Computed values

[TM] Mg5Sc4 (I4/mmm): mean density of states in a window of roughly ±0.2 eV centred on E_F = 1.133 states/eV per atom
[DFT-r2SCAN] Al2RhZr (P4/mmm): mean density of states in a window of roughly ±0.4 eV centred on E_F = 0.536 states/eV per atom
[PET-MAD-S 1.6 (machine-learned potential)] Pt5Se2S2 (Pc): bulk modulus K = 140 GPa
[DFT-r2SCAN] In8Cu4Ca (C2/m), neutral antisite Cu on the In sublattice (10-fold site), 26 atoms per supercell: mean radial shift ⟨Δr⟩ of the defect's first neighbours (negative if inward) = -0.136 angstrom, greatest distance moved by any host atom = 0.349 angstrom
[PET-MAD-S 1.6 (machine-learned potential)] Hf2Zr2S5Te3 (Pm) (remark: doubtful: it includes the strain energy of another functional's geometry): formation energy = -1.53 eV/atom
[DFT-PBEsol] (10-10)-oriented PdNbSi surface (P-62m), 3.7 Å thick film: workfunction = 4.72 eV
[vdW-DF-cx] Ti5Si (Cmmm): mean density of states in a window of roughly ±0.2 eV centred on E_F = 1.181 states/eV per atom
[BLYP] Mg5S4Se (I4/mmm), Au substituting for Mg (next to 2 S and 4 Se), 1 in 25 (remark: doubtful: the moment doesn't fit the electron count, so bands are partly filled on this k-mesh): net spin magnetic moment per cell = 0.778 Bohr magnetons, maximum atom-resolved spin moment = 0.203 Bohr magnetons
[DFT-PBEsol] HfAg3F7 (Cm): formation energy = -2.19 eV/atom
[WC] (311)-oriented Ni2B surface (Fm-3m), 8.7 Å thick film: mean density of states in a window of roughly ±0.2 eV centred on E_F = 0.423 states/eV per atom
[DFT-HSE06] AgSeF5 (Cc), Cl substituting for F (site 5 of 5), doped with 5% chlorine: computed widest gap in the density of states around E_F = 4.412 eV, computed gap between the highest occupied and lowest unoccupied levels = 4.412 eV
[DFT-r2SCAN] RuMgCa2O6 (C2/m), neutral antisite Mg on the Ru sublattice, 40 atoms per supercell (remark: doubtful: the average over energy may be far from the value at the Fermi level itself, and can even change the other way): mean density of states in a window of roughly ±0.4 eV centred on E_F = 0.354 states/eV per atom, DOS spin polarization near E_F = 56.79 %
[vdW-DF] TlHCl2 (P2_1/m), In substituting for Tl, 1 out of 8 (remark: doubtful: it relaxed to a cell whose proportions differ from the given one's by over 8%): substitution energy E_sub = 0.30 eV
[BEEF-vdW] Pd6ZnIn5 (C2/m), (010) surface, 20.5 Å film (remark: doubtful: it includes the strain energy of another functional's geometry): γ_surf = 0.69 J m⁻²
[DFT-PBEsol] Al4B2As3Sb3 (Cm), Se substituting for As (next to 1 B), doped with 16.7% selenium: computed gap between the highest occupied and lowest unoccupied levels = 0.000 eV
[DFT-HSE06] AlNi5 (Cmmm), Sn substituting for Al, 1 out of 6 (remark: doubtful: it includes the strain energy of another functional's geometry): substitution energy E_sub = 1.22 eV
[HSE12+SOC] Pb4O2SBr2 (C2/m): computed smallest valence-to-conduction band gap at the same k-point = 2.413 eV, hole effective mass m_h* harmonically averaged over directions = 0.997 m0
[DFT-r2SCAN] SnAuPt6 (P4/mmm), Cu substituting for Au, 1 out of 4: cell length a = 3.992 angstrom, unit-cell parameter c = 7.972 angstrom, average of the 12 shortest interatomic distances from the doping site = 2.774 angstrom, relative change in volume per atom = -0.986 %
[r²SCAN+D3(BJ)] Ga2Te5 (Cmc2_1), ultrathin sheet, 2-layer slab (remark: doubtful): VBM depth below vacuum = 5.09 eV
[DFT-r2SCAN] (010)-oriented ordered Hf0.5Ti0.5WO4 surface (Imm2), 10.2 Å thick film: mean nearest-neighbour (NN) spacing = 1.921 angstrom, film thickness (nucleus to nucleus) = 9.362 angstrom, smallest interatomic separation = 1.789 angstrom
[DFT-PBEsol] (110)-oriented Ga2NiV surface (P4/mmm), 7.7 Å thick film: computed VBM–CBM gap = 0.00 eV
[DFT-r2SCAN] Ag4Zn (C2/m), Mg substituting for Zn, 1 in 7: mean density of states in a window of roughly ±0.4 eV centred on E_F = 0.256 states/eV per atom
[DFT-r2SCAN] Y2Sb (P4/nmm): atomic volume = 28.3 A^3/atom
[vdW-DF3-opt2] (110)-oriented MoTa3 surface (Fm-3m), 4.6 Å thick film: mean density of states in a window of roughly ±0.2 eV centred on E_F = 1.417 states/eV per atom
[MACE-MPA-0 (machine-learned potential)] InTa4C2P (P-6m2), Hf substituting for Ta (site 1 of 2), 1 out of 16: substitution energy E_sub = -0.73 eV
[DFT-PBEsol] Pd2AuGa2 (P4/mbm), Zn substituting for Au, 1 in 6 (remark: doubtful): mean density of states in a window of roughly ±0.4 eV centred on E_F = 0.270 states/eV per atom
[TASK] P2WO8 (P-3m1), ultrathin sheet, 2-layer slab: computed VBM–CBM gap = 2.33 eV
[MACE-MPA-0 (machine-learned potential)] ZrNb2N3 (R32), neutral C interstitial, 48-atom cell, from the pure elements: defect formation enthalpy ΔH_f = 4.11 eV
[DFT-HSE06] (11-20)-oriented Au3RbSi surface (R3m), 17.0 Å thick film (remark: doubtful): workfunction = 3.09 eV
[r²SCAN+rVV10] HgK2Rb2P2 (R-3m), Al substituting for Hg, 1 out of 4 (remark: doubtful): net spin magnetic moment per cell = 0.243 Bohr magnetons, maximum atom-resolved spin moment = 0.012 Bohr magnetons
[optB88-vdW] PtRh2MgB (P4/mmm): mean density of states in a window of roughly ±0.4 eV centred on E_F = 0.643 states/eV per atom
[PET-OMat-S (machine-learned potential)] BaHfAs2 (R-3m), (11-20) surface, 8.0 Å film: γ_surf = 0.62 J m⁻²